First-principles data

- MoBr<sub>4</sub> adsorbed on Si-terminated Mo<sub>3</sub>Si(110) precovered with 17.7 Mo per nm², 1.35 nm² cell: rev-vdW-DF2 (remark: an adsorbed state may be short-lived; it may split as it lands) shortest Mo-Mo bond length at the adsorbate/surface interface 2.35 angstrom, d<sub>min</sub>(Br–Mo), adsorbate Br to surface Mo 2.67 angstrom, length of the longest Mo-Br bond within the adsorbed species 2.78 angstrom
- adsorbate-free NiAl(110), ordered monolayer of the carboxylic acid C9H18O2 (R-COOH → RCOO* + ½ H2, R = octyl): rev-vdW-DF2 (remark: this kind of calculation missed its lab check) grafting density that minimizes the energy per molecule (candidates 3.46 and 4.33) 4.33 molecules/nm²
- non-crystalline In–Ga–Zn oxide with [In]:[Ga]:[Zn] = 5:1:6, Zn atom (with a share of the trapped electrons; neighbours O at 1.93, 1.95 and 2.40 Å; nearest metal Ga at 2.42 Å; 1.56 Å from the defect) at an O vacancy with one H 2.0 Å away (charge -1; as H on metal; the missing O was bonded to 1 In, 1 Ga and 1 Zn; the metals nearest to the vacant site are Zn at 1.6 Å, Ga at 1.7 Å, In at 2.3 Å, Zn at 3.4 Å and In at 3.4 Å): LAK on r2SCAN geometries (remark: such values missed their lab check; a learned potential made the glass; it may ionize in a larger cell; metals trap two of the electrons, and in HSE06 such forms are almost never as stable as charge +1) electric quadrupole interaction constant C_Q(⁶⁷Zn) 34.1 MHz, EFG asymmetry parameter η 0.37
- borophosphosilicate glass (Si<sub>28</sub>B<sub>6</sub>P<sub>4</sub>O<sub>75</sub>, B:P:Si = 3:2:14), reaction P=O + H2 → P(H)-OH of one molecule with one P=O bond, mean over 3 typical bonds: r2SCAN+rVV10 (remark: barely checked against measurements; the glass is a bond-switching model; probably about 0.2 eV too low, to judge by coupled cluster on molecules) ΔE‡ (relative to the separated gas molecule and glass) 2.15 eV, transition-state energy above the molecule's lowest state beside the bond 2.12 eV